isotropic Eliashberg theory in r²SCAN predicts that Rh3Cu (space group I4/mmm, tetragonal) has a T_c (iso. Eliashberg, r2SCAN, incl. any SOC correction) of 0.1 K.